Simulation summary

r²SCAN+rVV10 gives Rb3VS4 in Pnma an electron DOS mass mde of 2.9 m_0, a CB effective density of states at room temperature of 1.2e+20 cm^-3, an energy separation to the next conduction band of 0.02 eV, a hole effective mass of 4.0 m_0, a mh* (DOS) of 3.6 m_0 and an effective valence band density of states (300 K) of 1.7e+20 cm^-3. r²SCAN+rVV10 predicts that ScSiSe3 in R-3, rhombohedral has an electron DOS mass mde of 4.1 m_0, a CB effective density of states at room temperature of 2.1e+20 cm^-3, an energy separation to the next conduction band of 0.57 eV, a hole effective mass of 2.1 m_0, a mh* (DOS) of 5.1 m_0 and an effective valence band density of states (300 K) of 2.9e+20 cm^-3. r2SCAN meta-GGA gives WSb2O6 in Aea2, orthorhombic an electron DOS mass mde of 3.7 m_0, a CB effective density of states at room temperature of 1.8e+20 cm^-3, an energy separation to the next conduction band of 0.54 eV, a hole effective mass of 1.9 m_0, a mh* (DOS) of 2.1 m_0 and an effective valence band density of states (300 K) of 7.4e+19 cm^-3. r²SCAN+rVV10 gives NpH2Br8 in C2/m, monoclinic an electron DOS mass mde of 8.4 m_0, a CB effective density of states at room temperature of 6.1e+20 cm^-3, an energy separation to the next conduction band of the same spin of 0.00 eV, a hole effective mass of 2.3 m_0, a mh* (DOS) of 5.1 m_0 and an effective valence band density of states (300 K) of 2.9e+20 cm^-3. r²SCAN+rVV10 predicts that K2NaSbCl6 in P21/c, monoclinic has an electron DOS mass mde of 1.3 m_0, a CB effective density of states at room temperature of 3.7e+19 cm^-3, an energy separation to the next conduction band of 0.02 eV, a hole effective mass of 9.9 m_0, a mh* (DOS) of 14 m_0 and an effective valence band density of states (300 K) of 1.3e+21 cm^-3. r2SCAN meta-GGA predicts that Th2(CN2)N2 in I4/mmm, tetragonal has an electron DOS mass mde of 0.79 m_0, a CB effective density of states at room temperature of 1.8e+19 cm^-3, an energy separation to the next conduction band of 1.19 eV, a hole effective mass of 1.0 m_0, a mh* (DOS) of 2.9 m_0 and an effective valence band density of states (300 K) of 1.3e+20 cm^-3. r²SCAN+U predicts that V3O5 in P-1 has an electron DOS mass mde of 4.6 m_0, a CB effective density of states at room temperature of 2.5e+20 cm^-3, an energy separation to the next conduction band of the same spin of 0.05 eV, an energy offset to the CBM of the other spin channel of 0.90 eV, a hole effective mass of 3.8 m_0 and a mh* (DOS) of 3.6 m_0. r²SCAN+rVV10 predicts that C21H14F2O2 in P-1, triclinic has an electron DOS mass mde of 6.1 m_0, a CB effective density of states at room temperature of 3.7e+20 cm^-3, an energy separation to the next conduction band of 0.01 eV, a hole effective mass of 4.0 m_0, a mh* (DOS) of 6.3 m_0 and an effective valence band density of states (300 K) of 3.9e+20 cm^-3. r²SCAN+rVV10 gives RbTiSe3 in P-1 an electron DOS mass mde of 3.3 m_0, a CB effective density of states at room temperature of 1.5e+20 cm^-3, an energy separation to the next conduction band of 0.20 eV, a hole effective mass of 1.0 m_0, a mh* (DOS) of 1.6 m_0 and an effective valence band density of states (300 K) of 5e+19 cm^-3. r2SCAN meta-GGA predicts that CuMg2V2O8 in P21/c has an electron DOS mass mde of 4.0 m_0, a CB effective density of states at room temperature of 2e+20 cm^-3, an energy separation to the next conduction band of the same spin of 0.03 eV, an energy offset to the CBM of the other spin channel of 1.53 eV, a hole effective mass of 22 m_0 and a mh* (DOS) of 16 m_0. r²SCAN+rVV10 gives Sr3ScAs3 in Pnma an electron DOS mass mde of 2.1 m_0, a CB effective density of states at room temperature of 7.6e+19 cm^-3, an energy separation to the next conduction band of 0.00 eV, a hole effective mass of 2.5 m_0, a mh* (DOS) of 5.2 m_0 and an effective valence band density of states (300 K) of 2.9e+20 cm^-3. r²SCAN+rVV10 gives LaTeCl in Pnma, orthorhombic an electron DOS mass mde of 0.54 m_0, a CB effective density of states at room temperature of 9.9e+18 cm^-3, an energy separation to the next conduction band of 0.70 eV, a hole effective mass of 0.93 m_0, a mh* (DOS) of 1.1 m_0 and an effective valence band density of states (300 K) of 2.9e+19 cm^-3. r2SCAN meta-GGA gives barium strontium titanium oxide (BaSr7Ti8O24) in Pm-3m, cubic an electron DOS mass mde of 2.4 m_0, a CB effective density of states at room temperature of 9.1e+19 cm^-3, an energy separation to the next conduction band of 0.00 eV, a hole effective mass of 1.9 m_0, a mh* (DOS) of 5.4 m_0 and an effective valence band density of states (300 K) of 3.2e+20 cm^-3. r²SCAN+rVV10 gives PSeBr in P21/c, monoclinic an electron DOS mass mde of 1.2 m_0, a CB effective density of states at room temperature of 3.2e+19 cm^-3, an energy separation to the next conduction band of 0.10 eV, a hole effective mass of 1.8 m_0, a mh* (DOS) of 2.6 m_0 and an effective valence band density of states (300 K) of 1e+20 cm^-3. r²SCAN+U predicts that La2CoGeO6 in P21/c, monoclinic has an electron DOS mass mde of 27 m_0, a CB effective density of states at room temperature of 3.5e+21 cm^-3, an energy separation to the next conduction band of the same spin of 0.00 eV, a hole effective mass of 3.5 m_0, a mh* (DOS) of 3.5 m_0 and an effective valence band density of states (300 K) of 1.6e+20 cm^-3. r2SCAN meta-GGA gives rubidium lithium copper fluoride (Rb3LiCu2F9) in P-3m1, trigonal an electron DOS mass mde of 11 m_0, a CB effective density of states at room temperature of 9e+20 cm^-3, an energy separation to the next conduction band of the same spin of 0.00 eV, a hole effective mass of 15 m_0, a mh* (DOS) of 9.0 m_0 and an effective valence band density of states (300 K) of 6.7e+20 cm^-3. r2SCAN meta-GGA gives calcium ruthenium fluoride (CaRuF6) in P312, trigonal an electron DOS mass mde of 37 m_0, a CB effective density of states at room temperature of 5.6e+21 cm^-3, an energy separation to the next conduction band of the same spin of 0.01 eV, a mh* (DOS) of 26 m_0, an effective valence band density of states (300 K) of 3.2e+21 cm^-3 and a spacing between the uppermost valence band and the next one of like spin of 0.02 eV. r2SCAN meta-GGA predicts that cesium silver cadmium fluoride (Cs3Ag2CdF9) in P-3m1, trigonal has an electron DOS mass mde of 2.4 m_0, a CB effective density of states at room temperature of 9.5e+19 cm^-3, an energy separation to the next conduction band of the same spin of 0.00 eV, a hole effective mass of 0.99 m_0, a mh* (DOS) of 1.6 m_0 and an effective valence band density of states (300 K) of 5.3e+19 cm^-3. r²SCAN+rVV10 predicts that C15H14O4 in P-1 has an electron DOS mass mde of 7.4 m_0, a CB effective density of states at room temperature of 5.1e+20 cm^-3, an energy separation to the next conduction band of 0.06 eV, a hole effective mass of 35 m_0, a mh* (DOS) of 16 m_0 and an effective valence band density of states (300 K) of 1.6e+21 cm^-3. r2SCAN meta-GGA predicts that alpha-RuP4 has an electron DOS mass mde of 3.1 m_0, a CB effective density of states at room temperature of 1.4e+20 cm^-3, an energy separation to the next conduction band of 0.35 eV, a hole effective mass of 0.59 m_0, a mh* (DOS) of 1.7 m_0 and an effective valence band density of states (300 K) of 5.4e+19 cm^-3. r²SCAN+rVV10 gives C11H10N4O3S2 in P-1 an electron DOS mass mde of 11 m_0, a CB effective density of states at room temperature of 8.6e+20 cm^-3, an energy separation to the next conduction band of 0.01 eV, a hole effective mass of 11 m_0, a mh* (DOS) of 10 m_0 and an effective valence band density of states (300 K) of 7.9e+20 cm^-3. r2SCAN meta-GGA predicts that NaTbP2S6 in P-1, triclinic has an electron DOS mass mde of 1.2 m_0, a CB effective density of states at room temperature of 3.4e+19 cm^-3, an energy separation to the next conduction band of 0.33 eV, a hole effective mass of 2.1 m_0, a mh* (DOS) of 4.5 m_0 and an effective valence band density of states (300 K) of 2.4e+20 cm^-3. r2SCAN meta-GGA gives RhAsS in Pca21 an electron DOS mass mde of 1.7 m_0, a CB effective density of states at room temperature of 5.5e+19 cm^-3, an energy separation to the next conduction band of 0.00 eV, a hole effective mass of 0.57 m_0, a mh* (DOS) of 2.0 m_0 and an effective valence band density of states (300 K) of 6.9e+19 cm^-3. r²SCAN+rVV10 predicts that rubidium strontium zinc bromide (RbSrZnBr5) in C2/c, monoclinic has an electron DOS mass mde of 0.40 m_0, a CB effective density of states at room temperature of 6.5e+18 cm^-3, an energy separation to the next conduction band of 0.80 eV, a hole effective mass of 4.1 m_0, a mh* (DOS) of 3.3 m_0 and an effective valence band density of states (300 K) of 1.5e+20 cm^-3. r2SCAN meta-GGA predicts that potassium beryllium sulfide (K2BeS2) in Ibam, orthorhombic has an electron DOS mass mde of 0.37 m_0, a CB effective density of states at room temperature of 5.6e+18 cm^-3, an energy separation to the next conduction band of 0.75 eV, a hole effective mass of 2.1 m_0, a mh* (DOS) of 2.8 m_0 and an effective valence band density of states (300 K) of 1.2e+20 cm^-3. r²SCAN+U+rVV10 predicts that sodium thallium vanadium chloride (NaTlV2Cl8) in R-3, rhombohedral has an electron DOS mass mde of 9.7 m_0, a CB effective density of states at room temperature of 7.6e+20 cm^-3, an energy separation to the next conduction band of the same spin of 0.00 eV, an energy offset to the CBM of the other spin channel of 0.87 eV, a hole effective mass of 13 m_0 and a mh* (DOS) of 11 m_0. r2SCAN meta-GGA gives Y5O4F7 in Aea2, orthorhombic an electron DOS mass mde of 1.6 m_0, a CB effective density of states at room temperature of 5e+19 cm^-3, an energy separation to the next conduction band of 0.00 eV, a hole effective mass of 2.2 m_0, a mh* (DOS) of 4.4 m_0 and an effective valence band density of states (300 K) of 2.3e+20 cm^-3. r²SCAN+rVV10 gives Ag2SnGeSe4 in Pmn21, orthorhombic an electron DOS mass mde of 1.6 m_0, a CB effective density of states at room temperature of 5.3e+19 cm^-3, an energy separation to the next conduction band of 0.00 eV, a hole effective mass of 0.40 m_0, a mh* (DOS) of 1.5 m_0 and an effective valence band density of states (300 K) of 4.8e+19 cm^-3. r2SCAN meta-GGA predicts that In7GeIrO8 in F-43m has an electron DOS mass mde of 0.13 m_0, a CB effective density of states at room temperature of 1.2e+18 cm^-3, an energy separation to the next conduction band of 2.89 eV, a hole effective mass of 5.2 m_0, a mh* (DOS) of 26 m_0 and an effective valence band density of states (300 K) of 3.3e+21 cm^-3. r²SCAN+rVV10 predicts that cesium lithium osmium chloride (CsLi2OsCl8) in P-1, triclinic has an electron DOS mass mde of 13 m_0, a CB effective density of states at room temperature of 1.1e+21 cm^-3, an energy separation to the next conduction band of the same spin of 0.10 eV, a hole effective mass of 14 m_0, a mh* (DOS) of 14 m_0 and an effective valence band density of states (300 K) of 1.4e+21 cm^-3. r2SCAN meta-GGA gives RbLi2BN2 in I4/mmm, tetragonal an electron DOS mass mde of 0.51 m_0, a CB effective density of states at room temperature of 9.1e+18 cm^-3, an energy separation to the next conduction band of 0.06 eV, a hole effective mass of 1.4 m_0, a mh* (DOS) of 3.1 m_0 and an effective valence band density of states (300 K) of 1.4e+20 cm^-3. r²SCAN+U gives olivine-type CaMnGeO4 an electron DOS mass mde of 0.43 m_0, a CB effective density of states at room temperature of 7e+18 cm^-3, an energy separation to the next conduction band of the same spin of 1.10 eV, a hole effective mass of 13 m_0, a mh* (DOS) of 16 m_0 and an effective valence band density of states (300 K) of 1.6e+21 cm^-3.